Computed values

When In$_4$Al$_3$P$_6$Sb (Cm, No. 8) ([001], [010] shear strain component = +4.5%) is calculated with PET-OMAD-S (machine-learned potential), the lowest optical phonon at the zone centre (negative if imaginary) is 48.61 cm⁻¹. We ran DFT (PBEsol) on zincblende Si$_{0.5}$Ge$_{0.5}$ (F-43m, No. 216) ((111)-plane biaxial strain: +3.6%) and found that its lowest optical phonon at the zone centre (negative if imaginary) is 374.3 cm⁻¹, its mean lattice thermal conductivity at 300 K is 82.69 W/(m K), its lattice thermal conductivity across the c axis at 300 K is 81.58 W/(m K), its lattice thermal conductivity along the c axis at 300 K is 84.90 W/(m K) and its mean lattice thermal conductivity at 300 K with a single isotope of each element is 116.7 W/(m K). We ran r2SCAN meta-GGA on TaFePtPd (I-4m2) and found that its lowest optical phonon at the zone centre (negative if imaginary) is 122.0 cm⁻¹. When ordered Al$_{0.5}$Ga$_{1.5}$Se$_3$ (P1, No. 1) is calculated with PET-OMAD-S (machine-learned potential), the lowest optical phonon at the zone centre (negative if imaginary) is 52.87 cm⁻¹.